Simulation summary

BaZnGa [P-6m2]; r²SCAN; gallium 4p occupation number per atom 3.3; mean energy of the filled gallium 4p states measured from the Fermi level -1.39 eV
Cu4Au4In [I4/m]; r²SCAN; average Bader volume of Cu 11.7 Å³; average Bader volume of Au 19.2 Å³; average Bader volume of In 16.6 Å³
V6PdSn [Pm-3]; r²SCAN; average Bader volume of V 12.5 Å³; average Bader volume of Pd 20.8 Å³; average Bader volume of Sn 22.3 Å³
NaDyNiWO6 [P2_1]; r2SCAN+U; dysprosium 5d occupation number per atom 1.2; centroid of the occupied Dy 5d PDOS (E_VBM = 0) -3.04 eV; nickel 3d occupation number per atom 8.2; centroid of the occupied Ni 3d PDOS (E_VBM = 0) -2.40 eV; tungsten 5d occupation number per atom 3.0; centroid of the occupied W 5d PDOS (E_VBM = 0) -4.49 eV
HgBeTe2 [P-4m2]; r2SCAN+rVV10; average Bader volume of Hg 28.3 Å³; average Bader volume of Be 3.3 Å³; average Bader volume of Te 40.3 Å³
Li3CePu2Se6 [C2/m]; r²SCAN; atomic volume 24.8 Å3/atom
Pd6CuSb [P4/mmm]; r²SCAN; DOS at E_F with SOC 0.67 per eV per atom
epidote (Ca2FeAl2Si3O12(OH)); r2SCAN+U; Fe-site V_zz -10.5 ×10²¹ V/m²; asymmetry parameter of the electric field gradient at Fe 0.38; H-site V_zz 3.68 ×10²¹ V/m²; asymmetry parameter of the electric field gradient at H 0.03; H NQCC (absolute value) 0.254 MHz; max. NQR freq. (H) 0.193 MHz
Mg3ZrCu4 [R-3m]; r²SCAN; worst-axis ρ_0λ 18.1 ×10⁻¹⁶ Ω m²
Ni6GaSi [P4/mmm]; r²SCAN; interband contribution to ε_2 at 3 eV 8.5; interband contribution to ε_2 at 5 eV 7.5
Hf2WCr3 [R-3m]; r²SCAN; density of states at the Fermi level 0.43 per eV per atom
Zr4Rh3Pt [Pm]; r²SCAN; compression modulus 163 GPa